1. PtNiCo₂ in Ama2, No. 40: r²SCAN shear modulus 86 GPa, Young's modulus 229 GPa